[DFT (PBEsol)] WMo₂(001) slab (space group Cmcm), 8.9 Å film: surface energy = 3.29 J/m2
[DFT (PBE)] chromium(III) phosphide(112̄0) slab (space group P6₃/mmc), 9.1 Å film (remark: doubtful): work function = 4.55 eV
[DFT (PBE)] NiFe (space group P-6m2), (11-20) surface, 7.4 Å film: density of states within about 0.2 eV of the Fermi level = 1.004 states/eV per atom, largest spin moment on one atom = 3.084 μB
[DFT (PBEsol)] hexagonal delafossite copper scandium oxide(112̄0) slab, 4.8 Å film: surface energy = 1.20 J/m2
[DFT (PBEsol)] ScCu₃In₂O₆(010) slab (space group C2/m), 14.8 Å film: ionization energy = 4.39 eV
[DFT (PBEsol)] TiCuAl₃ (space group P3m1): density of states within about 0.2 eV of the Fermi level = 0.606 states/eV per atom, shear modulus (Hill average) = 49.40 GPa, Young's modulus (Hill average) = 127.4 GPa, elastic constant C11 = 163.4 GPa, elastic constant C12 = 77.99 GPa, elastic constant C13 = 56.85 GPa
[DFT (PBE)] In₆AsSb₅ (space group P4̄m2): lattice constant a = 4.660 Å, lattice constant c = 19.56 Å
[PET-OMAD-S (machine-learned potential)] RuCuAl₂ (space group Amm2), neutral vacant Ru site (next to 8 Al, 3 Cu and 3 Ru), 24-atom cell, from the pure elements: formation energy = 1.81 eV
[DFT (PBEsol)] Lu₂CdS₄ (space group I4₁/amd), neutral vacant S site, 28-atom cell: mean outward shift of the defect site's first shell of neighbours = -0.234 Å, largest shift of a host atom = 1.196 Å
[DFT (PBE)] CoPd₂Ni₃(010) slab (space group Amm2), 7.5 Å film: mean distance to the nearest neighbour = 2.440 Å, distance between the film's outermost nuclei = 5.822 Å, shortest distance between two atoms = 2.338 Å
[DFT (PBEsol)] Ti₂WVO₈ (space group Cm): density = 5.263 g/cm³, mean distance to the nearest neighbour = 1.864 Å, lattice constant a = 12.17 Å, lattice constant b = 3.815 Å, lattice constant c = 6.521 Å, β of the conventional cell = 107.1 °
[DFT (PBEsol)] BiSb₃Se₂Te₄(010) slab (space group Cm), 4.2 Å film: theoretical smallest direct gap = 1.252 eV
[PBE+D3] GaAl2N3 (space group P3m1), (11-20) surface, 9.4 Å film: electron affinity = 3.36 eV
[r2SCAN meta-GGA] SnGeSb₄Te₈ (space group P2/m) (remark: doubtful: the gap is so narrow that the bands may be inverted): mean electron effective mass = 0.07 m_e
[DFT (PBEsol)] HfSn3O8 (space group C222), neutral Sn vacancy (site 2 of 2), 36-atom cell: net spin moment of the cell = 4 μB, largest spin moment on one atom = 0.566 μB
[r2SCAN meta-GGA] ScInN₂ (space group Pmn2₁), neutral vacant Sc site, 32-atom cell: net spin moment of the cell = 3 μB, largest spin moment on one atom = 0.689 μB
[r2SCAN meta-GGA] InAl₃O₆ (space group R3): mean electron effective mass = 0.39 m_e
[DFT (PBE)] VAg₃(111) slab (space group Pm3̄m), 4.8 Å film: mean distance to the nearest neighbour = 2.798 Å, distance between the film's outermost nuclei = 2.584 Å, shortest distance between two atoms = 2.798 Å
[r2SCAN meta-GGA] BN (space group P-6m2), S substituting for N (site 1 of 2), 1 in 18: net spin moment of the cell = 1 μB, largest spin moment on one atom = 0.121 μB
[MACE-MPA-0 (machine-learned potential)] CdCoO₂ (space group R3̄m): bulk modulus = 153 GPa
[HSE06 hybrid DFT] ScGa2AlN4 (space group P3m1), Sn substituting for Al, 1 in 4: theoretical widest gap near the Fermi level = 2.708 eV, theoretical gap between filled and empty levels = 0.000 eV
[DFT (PBEsol)] HfCoGa (space group P-62m), (10-10) surface, 11.9 Å film: mean distance to the nearest neighbour = 2.500 Å, distance between the film's outermost nuclei = 10.25 Å, shortest distance between two atoms = 2.430 Å
[DFT (PBEsol)] Cs4SnGeI11Cl (space group Cm): formation energy = -1.11 eV/atom
[r2SCAN meta-GGA] A15 Nb₃Bi: bulk modulus = 168 GPa